First-principles data

CrVO3 (R-3) was studied in r2SCAN+U, where its electron DOS effective mass equals 6.3 m₀, its effective conduction band density of states (300 K) equals 4e+20 cm⁻³, its energy of the next same-spin conduction band above the lowest conduction band equals 0.22 eV, its effective hole mass equals 20 m₀, its valence band DOS mass equals 20 m₀ and its effective density of states for holes at T = 300 K equals 2.2e+21 cm⁻³.

orthorhombic RbH2AsO4 was studied in r2SCAN meta-GGA, where its electron DOS effective mass equals 0.53 m₀, its effective conduction band density of states (300 K) equals 9.6e+18 cm⁻³, its energy difference between the first and second conduction bands equals 2.27 eV, its effective hole mass equals 20 m₀, its valence band DOS mass equals 14 m₀ and its effective density of states for holes at T = 300 K equals 1.3e+21 cm⁻³.

Within r2SCAN+rVV10, C6H18MgN4O12S2 (P-1) is found to have an electron DOS effective mass of 8.2 m₀, an effective conduction band density of states (300 K) of 5.9e+20 cm⁻³, an energy difference between the first and second conduction bands of 0.20 eV, an effective hole mass of 23 m₀, a valence band DOS mass of 14 m₀ and an effective density of states for holes at T = 300 K of 1.3e+21 cm⁻³.

Within r2SCAN+rVV10, caesium tetrachloromercurate (Pnma) is found to have an electron DOS effective mass of 0.67 m₀, an effective conduction band density of states (300 K) of 1.4e+19 cm⁻³, an energy difference between the first and second conduction bands of 0.24 eV, an effective hole mass of 1.8 m₀, a valence band DOS mass of 4.3 m₀ and an effective density of states for holes at T = 300 K of 2.2e+20 cm⁻³.

γ-copper divanadate was studied in r2SCAN meta-GGA, where its electron DOS effective mass equals 9.3 m₀, its effective conduction band density of states (300 K) equals 7.1e+20 cm⁻³, its energy of the next same-spin conduction band above the lowest conduction band equals 0.14 eV, its effective hole mass equals 4.4 m₀, its valence band DOS mass equals 5.9 m₀ and its effective density of states for holes at T = 300 K equals 3.6e+20 cm⁻³.

Within r2SCAN+U, Mg(VO)2(PO4)2 (C2/m) is found to have an electron DOS effective mass of 16 m₀, an effective conduction band density of states (300 K) of 1.6e+21 cm⁻³, an energy of the next same-spin conduction band above the lowest conduction band of 0.00 eV, an effective hole mass of 8.9 m₀, a valence band DOS mass of 12 m₀ and an effective density of states for holes at T = 300 K of 1.1e+21 cm⁻³.

Within r2SCAN+rVV10, C4H8N12O6 (P21/c) is found to have an electron DOS effective mass of 4.2 m₀, an effective conduction band density of states (300 K) of 2.1e+20 cm⁻³, an energy difference between the first and second conduction bands of 0.00 eV, an effective hole mass of 2.8 m₀, a valence band DOS mass of 2.8 m₀ and an effective density of states for holes at T = 300 K of 1.2e+20 cm⁻³.

Within r2SCAN meta-GGA, Cs6ZnF8 (R-3) is found to have an electron DOS effective mass of 0.50 m₀, an effective conduction band density of states (300 K) of 8.9e+18 cm⁻³, an energy difference between the first and second conduction bands of 1.08 eV, a valence band DOS mass of 38 m₀, an effective density of states for holes at T = 300 K of 6e+21 cm⁻³ and a valence-band separation Ev1 − Ev2 of 0.00 eV.